tetragonal (P42/nmc) ZrO2 with La on 6.25% of the cation sites and Cl on 3.12% of the anion sites, stress-free, one quasi-random Zr30La2O62Cl2 cell by r2SCAN+rVV10 (remark: the tetragonal cell is distorted, and is tetragonal only on average) -> effective coordination number around La 7.3, average first-shell bond length of La 2.431 Å, effective coordination number around Zr 6.5, average first-shell bond length of Zr 2.150 Å, effective coordination number around Cl 3.5, average first-shell bond length of Cl 2.622 Å